Computed values

With harmonic transition-state theory on optB88-vdW//rev-vdW-DF2, we obtain for H$_{2}$* → 2 H* on B-precovered Ir(111) (23.3 B/nm²) (slab cell with a surface area of 1.03 nm²) (remark: the same calculation in rev-vdW-DF2 missed its lab check on clean surfaces' barriers; the search may have missed a lower arrangement of the layer) a log10 of the rate constant of the forward reaction in s⁻¹ at 200 °C of 6.5, a log10 of the rate constant of the forward reaction in s⁻¹ at 300 °C of 7.1, a log10 of the rate constant of the forward reaction in s⁻¹ at 400 °C of 7.6, a log10 of the backward rate constant in site⁻¹ s⁻¹ at 300 °C and unit coverages of -1.7 and a log10 of the reactive sticking probability at 300 °C of -4.1.
With harmonic transition-state theory on RPBE//rev-vdW-DF2, we obtain for the reaction CH3CHC* → CH2CHC* + H* on Ru(10-11) a log10 of the rate constant of the forward reaction in s⁻¹ at 200 °C of 9.3, a log10 of the rate constant of the forward reaction in s⁻¹ at 300 °C of 9.8, a log10 of the rate constant of the forward reaction in s⁻¹ at 400 °C of 10.2 and a log10 of the backward rate constant in site⁻¹ s⁻¹ at 300 °C and unit coverages of 7.9.
Calculations on CH$_{3}$CH$_{2}$CHC* dissociation to CH$_{3}$CHCHC* + H* at the (111) surface of rhodium with harmonic transition-state theory on rev-vdW-DF2 (remark: this method missed its lab check on barriers) yield a log10 of the rate constant of the forward reaction in s⁻¹ at 200 °C of 6.2, a log10 of the rate constant of the forward reaction in s⁻¹ at 300 °C of 7.4, a log10 of the rate constant of the forward reaction in s⁻¹ at 400 °C of 8.2 and a log10 of the backward rate constant in site⁻¹ s⁻¹ at 300 °C and unit coverages of 6.9.
With harmonic transition-state theory on optB88-vdW//rev-vdW-DF2, we obtain for dissociation of adsorbed SiBrI$_{2}$ into SiI$_{2}$* and Br* on Si-terminated TaSi$_{2}$(10-12) (remark: the same calculation in rev-vdW-DF2 missed its lab check on barriers) a log10 of the rate constant of the forward reaction in s⁻¹ at 200 °C of 9.8, a log10 of the rate constant of the forward reaction in s⁻¹ at 300 °C of 10.3, a log10 of the rate constant of the forward reaction in s⁻¹ at 400 °C of 10.6 and a log10 of the backward rate constant in site⁻¹ s⁻¹ at 300 °C and unit coverages of 8.5.
Calculations on Mo(CO)3* dissociation into Mo(CO)2* and CO* on Mo(110) with harmonic transition-state theory on rev-vdW-DF2 (remark: this method missed its lab check on barriers) yield a log10 of the rate constant of the forward reaction in s⁻¹ at 200 °C of 8.8, a log10 of the rate constant of the forward reaction in s⁻¹ at 300 °C of 9.6, a log10 of the rate constant of the forward reaction in s⁻¹ at 400 °C of 10.2 and a log10 of the backward rate constant in site⁻¹ s⁻¹ at 300 °C and unit coverages of 12.3.
With harmonic transition-state theory on r²SCAN+rVV10//rev-vdW-DF2, we obtain for nitrogen loss from adsorbed HCN (HCN* → CH* + N*) on the Si/Ti-terminated C54-TiSi$_{2}$(131) slab with bulk axes a < b < c (remark: the same calculation in rev-vdW-DF2 missed its lab check on barriers; the surface itself rearranges) a log10 of the rate constant of the forward reaction in s⁻¹ at 200 °C of 7.5, a log10 of the rate constant of the forward reaction in s⁻¹ at 300 °C of 8.5 and a log10 of the rate constant of the forward reaction in s⁻¹ at 400 °C of 9.2.
With harmonic transition-state theory on r²SCAN+rVV10//rev-vdW-DF2, we obtain for the reaction O2* → 2 O* on Ru/Si-terminated CsCl-type RuSi(110) precovered with 13.4 O per nm² (0.97 nm² cell) (remark: the same calculation in rev-vdW-DF2 missed its lab check on clean surfaces' barriers; the surface itself rearranges; the layer rearranges into a higher form than its reference, and a lower one may exist; an adsorbed state may be short-lived; it may split as it lands; the layer has a lower arrangement that the search missed; may include a further rebuilding of the surface; the path may rise further; only an estimate, as no saddle converged) a log10 of the rate constant of the forward reaction in s⁻¹ at 200 °C of 13.0, a log10 of the rate constant of the forward reaction in s⁻¹ at 300 °C of 13.0 and a log10 of the rate constant of the forward reaction in s⁻¹ at 400 °C of 13.0.
Calculations on the reaction AlH3I* + TaI4* → TaHI4* + AlH2I* on Al-terminated Al3Ta(110) with harmonic transition-state theory on r²SCAN+rVV10//rev-vdW-DF2 (remark: the same calculation in rev-vdW-DF2 missed its lab check on barriers) yield a lg(k$_{f}$/s⁻¹) at 200 °C, site-normalised, unit coverages of 3.4, a lg(k$_{f}$/s⁻¹) at 300 °C, site-normalised, unit coverages of 5.1, a lg(k$_{f}$/s⁻¹) at 400 °C, site-normalised, unit coverages of 6.3 and a log10 of the backward rate constant in site⁻¹ s⁻¹ at 300 °C and unit coverages of 4.9.
With harmonic transition-state theory on r²SCAN+rVV10//rev-vdW-DF2, we obtain for the reaction C2H2* → CHC* + H* on Al/Sc-terminated Al3Sc(111) (remark: the same calculation in rev-vdW-DF2 missed its lab check on barriers) a log10 of the rate constant of the forward reaction in s⁻¹ at 200 °C of -1.2, a log10 of the rate constant of the forward reaction in s⁻¹ at 300 °C of 1.4, a log10 of the rate constant of the forward reaction in s⁻¹ at 400 °C of 3.2, a log10 of the backward rate constant in site⁻¹ s⁻¹ at 300 °C and unit coverages of 2.5 and a log10 of the reactive sticking probability at 300 °C of 0.0.
With harmonic transition-state theory on rev-vdW-DF2, we obtain for the reaction SiI* → I* + Si* on Si-terminated hexagonal MoSi2(10-11) (remark: this method missed its lab check on barriers; the barrier may be too low, as DFT didn't follow the whole path) a log10 of the rate constant of the forward reaction in s⁻¹ at 200 °C of 8.5, a log10 of the rate constant of the forward reaction in s⁻¹ at 300 °C of 9.2 and a log10 of the rate constant of the forward reaction in s⁻¹ at 400 °C of 9.7.
With harmonic transition-state theory on r²SCAN+rVV10//rev-vdW-DF2, we obtain for the reaction BHCl* → BCl* + H* on Co(0001) (remark: the same calculation in rev-vdW-DF2 missed its lab check on barriers) a log10 of the rate constant of the forward reaction in s⁻¹ at 200 °C of 12.6, a log10 of the rate constant of the forward reaction in s⁻¹ at 300 °C of 12.7, a log10 of the rate constant of the forward reaction in s⁻¹ at 400 °C of 12.8 and a log10 of the backward rate constant in site⁻¹ s⁻¹ at 300 °C and unit coverages of 10.8.
With harmonic transition-state theory on rev-vdW-DF2, we obtain for the decomposition of adsorbed cyclo[CH$_{2}$CH$_{2}$CH$_{2}$CH$_{2}$CH$_{2}$] to adsorbed cyclo[CH$_{2}$CH$_{2}$CH$_{2}$CH$_{2}$CH] and adsorbed H on Si-terminated PtSi(011) (cell axes b < a < c) (remark: this method missed its lab check on barriers) a log10 of the rate constant of the forward reaction in s⁻¹ at 200 °C of 1.3, a log10 of the rate constant of the forward reaction in s⁻¹ at 300 °C of 3.1, a log10 of the rate constant of the forward reaction in s⁻¹ at 400 °C of 4.4, a log10 of the backward rate constant in site⁻¹ s⁻¹ at 300 °C and unit coverages of -5.9 and a log10 of the reactive sticking probability at 300 °C of -9.2.
With harmonic transition-state theory on optB88-vdW//rev-vdW-DF2, we obtain for the reaction Mo((CH3)3CN)2(NH)* → Mo((CH3)3CN)2* + NH* on Mo/N-terminated β-Mo2N(001) (remark: the same calculation in rev-vdW-DF2 missed its lab check on barriers) a log10 of the rate constant of the forward reaction in s⁻¹ at 200 °C of 1.6, a log10 of the rate constant of the forward reaction in s⁻¹ at 300 °C of 3.7 and a log10 of the rate constant of the forward reaction in s⁻¹ at 400 °C of 5.1.
Calculations on the reaction Cu(hfac)2* → Cu(CF3C(O)CC(CF3)O)(hfac)* + H* on Al-terminated θ-CuAl2(001) (hfac: hexafluoroacetylacetonate) with harmonic transition-state theory on r²SCAN+rVV10//rev-vdW-DF2 (remark: the same calculation in rev-vdW-DF2 missed its lab check on barriers; the surface itself rearranges; it probably has a faster way to split) yield a log10 of the rate constant of the forward reaction in s⁻¹ at 200 °C of -12.5, a log10 of the rate constant of the forward reaction in s⁻¹ at 300 °C of -8.1, a log10 of the rate constant of the forward reaction in s⁻¹ at 400 °C of -4.9, a log10 of the backward rate constant in site⁻¹ s⁻¹ at 300 °C and unit coverages of -1.2 and a log10 of the reactive sticking probability at 300 °C of 0.0.
With harmonic transition-state theory on r²SCAN+rVV10//rev-vdW-DF2, we obtain for CH$_{3}$C(C)NC(CH$_{3}$)NC(CH$_{2}$)CH$_{2}$(ads) → CH$_{3}$C(N)NC(CH$_{2}$)CH$_{2}$(ads) + CH$_{3}$CC(ads) on Cu(111) (remark: the same calculation in rev-vdW-DF2 missed its lab check on barriers) a log10 of the rate constant of the forward reaction in s⁻¹ at 200 °C of 4.0, a log10 of the rate constant of the forward reaction in s⁻¹ at 300 °C of 5.6, a log10 of the rate constant of the forward reaction in s⁻¹ at 400 °C of 6.8 and a log10 of the backward rate constant in site⁻¹ s⁻¹ at 300 °C and unit coverages of 4.3.
Calculations on SiH$_{3}$I_ads → SiH$_{3}$_ads + I_ads on silicon-terminated tetragonal WSi$_{2}$(112) with harmonic transition-state theory on r²SCAN+rVV10//rev-vdW-DF2 (remark: the same calculation in rev-vdW-DF2 missed its lab check on barriers) yield a log10 of the rate constant of the forward reaction in s⁻¹ at 200 °C of 10.5, a log10 of the rate constant of the forward reaction in s⁻¹ at 300 °C of 10.7, a log10 of the rate constant of the forward reaction in s⁻¹ at 400 °C of 10.9, a log10 of the backward rate constant in site⁻¹ s⁻¹ at 300 °C and unit coverages of -2.0 and a log10 of the reactive sticking probability at 300 °C of -0.7.
Calculations on the reaction Pt(MeCp)(CH3)3* + O* → Pt(MeCp)(CH2)(CH3)2* + OH* on Pt(111) with harmonic transition-state theory on optB88-vdW//rev-vdW-DF2 (remark: the same calculation in rev-vdW-DF2 missed its lab check on barriers) yield a lg(k$_{f}$/s⁻¹) at 200 °C, site-normalised, unit coverages of -0.3, a lg(k$_{f}$/s⁻¹) at 300 °C, site-normalised, unit coverages of 2.0, a lg(k$_{f}$/s⁻¹) at 400 °C, site-normalised, unit coverages of 3.6 and a log10 of the backward rate constant in site⁻¹ s⁻¹ at 300 °C and unit coverages of -8.6.
Calculations on the reaction Ti(N(CH3)2)3(Cp)* → Ti(N(CH3)2)3* + (Cp)* on Al-terminated Al3Ti(110) with harmonic transition-state theory on optB88-vdW//rev-vdW-DF2 (remark: the same calculation in rev-vdW-DF2 missed its lab check on barriers; the barrier may be too low, as DFT didn't follow the whole path; DFT didn't follow the whole path) yield a log10 of the rate constant of the forward reaction in s⁻¹ at 200 °C of 1.8, a log10 of the rate constant of the forward reaction in s⁻¹ at 300 °C of 3.8, a log10 of the rate constant of the forward reaction in s⁻¹ at 400 °C of 5.3, a log10 of the backward rate constant in site⁻¹ s⁻¹ at 300 °C and unit coverages of -4.5 and a log10 of the reactive sticking probability at 300 °C of -6.4.
With harmonic transition-state theory on RPBE//rev-vdW-DF2, we obtain for the surface reaction Al(N(CH3)2)2(ads) + RhCl3(ads) → Al(N(CH3)2)2Cl(ads) + RhCl2(ads) on Al/Rh-terminated RhAl(110) (remark: the path may rise further; only an estimate, as no saddle converged) a lg(k$_{f}$/s⁻¹) at 200 °C, site-normalised, unit coverages of 11.4, a lg(k$_{f}$/s⁻¹) at 300 °C, site-normalised, unit coverages of 11.7, a lg(k$_{f}$/s⁻¹) at 400 °C, site-normalised, unit coverages of 11.9 and a log10 of the backward rate constant in site⁻¹ s⁻¹ at 300 °C and unit coverages of 2.2.